Calculated properties

hexagonal CaNi4Ga6 in P-6m2, no. 187 by GGA-PBEsol → elastic stiffness c33 193.9 GPa, elastic stiffness c44 52.57 GPa, frequency of the highest optical mode at Γ in the computed cell 246.8 1/cm, isotropic Poisson ratio (VRH) 0.319, polycrystalline longitudinal sound velocity 5.042 km/s, polycrystalline transverse sound velocity 2.600 km/s
triclinic Ca2MoN3 in P-1, no. 2 by GGA-PBEsol → polycrystalline transverse sound velocity 3.165 km/s, Debye temperature Θ_D from the average sound velocity 430.1 K
rock-salt NpS (001) surface, 8.1 Å film by PBEsol+SOC → net magnetic moment μ 1.74 μB per atom
tetragonal AgCu4 (001) surface in P4/nmm, no. 129, 17.1 Å film by HSE12s (remark: doubtful: it includes the strain energy of another functional's geometry) → surface energy γ 0.80 J m⁻²
MoP2 in Cmc21 by GGA-PBEsol → volume per atom 14.4 Å³ per atom
MgSiO3 post-perovskite, rhenium-for-magnesium substitution (ReMg), 16.7% Re by GGA-PBEsol → net spin magnetisation per cell 1 μB, highest spin moment of any atom 0.573 μB
ZrTiCoPd, slab cut parallel to the (110) plane, about 8 Å thick (on the ordered crystal's own axes), with Fe for the outermost Co by GGA-PBEsol → electronic DOS in a window of about ±0.2 eV centered on the Fermi energy 0.819 states/eV per atom
monoclinic ScAgF4 (010) surface in P21/c, no. 14, 10.3 Å film by MS-PBEl → E_vac − E_CBM 3.69 eV
chalcopyrite AgAlSe2, antimony-for-selenium substitution (SbSe), 1 in 16 by MACE-MPA-0 (machine-learned potential) → substitution energy 1.66 eV
rhombohedral MnGa4 in R-3m, no. 166, arsenic-for-manganese substitution (AsMn), 1 in 6 by GGA-PBEsol → mean distance between the dopant and its 8 nearest neighbours 2.783 Å, relative change in volume per atom 1.699 %
Sc2NiAl, slab cut parallel to the (110) plane, about 9 Å thick, with In for the outermost Al by HSE06 hybrid DFT → calculated band gap 0.00 eV
cubic ZrTiMnRu in F-43m, no. 216 by MACE-MPA-0 (machine-learned potential) → volume per atom 15.7 Å³ per atom
cubic NbGaF6 (001) surface in Fm-3m, no. 225, 9.0 Å film by PET-MAD-S 1.6 (machine-learned potential) → surface energy γ -0.03 J m⁻²
TlInSe, (100) film, about 11 Å thick (on the ordered crystal's own axes), with Cs for the outermost Tl by HSE06 hybrid DFT → calculated minimum direct energy gap 0.706 eV
trigonal La3Pt9AlB2 in P-3m1, no. 164 by HSE12 → electronic DOS in a window of about ±0.4 eV centered on the Fermi energy 0.211 states/eV per atom
monoclinic K3CaHP2O8 in C2/m, no. 12, neutral calcium vacancy (VCa), 60-atom cell by r2SCAN meta-GGA → average nearest-neighbor outward relaxation at the defect site 0.198 Å, displacement d_max of the most displaced host atom 0.395 Å
NaGaTe2 in I-42d, Si substituting for Ga, 1 in 8 by PET-OMat-S (machine-learned potential) → substitution energy 1.20 eV
InGa5AlSb7 in P1, middle pair by CAM-B3LYP+SOC (remark: doubtful: it includes the strain energy of another functional's geometry) → pair association energy (negative favors association) -0.046 eV
orthorhombic Ba2MnS3 in Pnma, no. 62, aluminum-for-manganese substitution (AlMn), 12.5% Al by r2SCAN meta-GGA (remark: not the ground state) → a-axis lattice constant 8.874 Å, cell parameter along the b axis 4.308 Å, length of lattice vector c 17.16 Å, mean distance between the dopant and its 4 nearest neighbours 2.300 Å, relative change in volume per atom -0.432 %
tetragonal AmOCl in P4/nmm, no. 129, neutral interstitial copper atom (Cu_{i}), 24-atom cell by HSE06 hybrid DFT (remark: doubtful) → electronic DOS in a window of about ±0.4 eV centered on the Fermi energy 0.170 states/eV per atom, DOS spin polarization near E_F 100 %
orthorhombic MoMnCo6 in Amm2, no. 38 by r2SCAN meta-GGA (remark: doubtful) → average nearest-neighbor distance around Mo (CN = 12) 2.539 Å
tetragonal Cs2TlVSe4 in I-42m, no. 121, cadmium-for-thallium substitution (Cd_{Tl}), 1 in 4 by DFT-LDA → net spin magnetisation per cell 1 μB, highest spin moment of any atom 0.519 μB
vacancy-ordered double perovskite Rb2PdBr6 (110) surface, 14.6 Å film by r2SCAN meta-GGA → surface energy γ 0.13 J m⁻²
MgCd5S2Se4 in R3 by DD-RSH-CAM → calculated largest energy gap near the Fermi level 2.517 eV, calculated HOMO-LUMO gap 2.517 eV
monoclinic Y4GeBi2Te in P2/m, no. 10, neutral bismuth on the tellurium site (BiTe), 32-atom cell by r2SCAN meta-GGA → average nearest-neighbor outward relaxation at the defect site -0.021 Å, displacement d_max of the most displaced host atom 0.027 Å
monoclinic ordered AgGaS0.5Se1.5 in C2, no. 5 by HSE06 hybrid DFT → formation enthalpy -0.59 eV atom⁻¹
ZrNbGe2Sb2 in P4mm, neutral Nb-on-Zr antisite, 24-atom cell, from the pure elements by optB88-vdW (remark: doubtful: it includes the strain energy of another functional's geometry) → defect formation energy 0.86 eV
tetragonal Cs3CdBr5 in I4/mcm, no. 140, aluminum-for-cadmium substitution (AlCd), 1 in 4 by HSE06+SOC → calculated largest energy gap near the Fermi level 3.208 eV, calculated HOMO-LUMO gap 0.733 eV, net spin magnetisation per cell 0.999 μB, highest spin moment of any atom 0.278 μB, maximum absolute local orbital moment 0.001 μB
Pb3SnS2Se2 in P-1 by r2SCAN meta-GGA → a-axis lattice constant 9.549 Å, cell parameter along the b axis 9.554 Å, length of lattice vector c 11.30 Å
tetragonal In2Se5 (100) surface in I4/m, no. 87, 10.9 Å film by MS0 (remark: doubtful: it includes the strain energy of another functional's geometry) → surface energy γ 0.16 J m⁻²
Na2HfI6 in R-3 by HSE06+D3 → volume per atom 39.1 Å³ per atom
TiVCoAl, (110) film, about 8 Å thick by GGA-PBEsol → highest spin moment of any atom 2.032 μB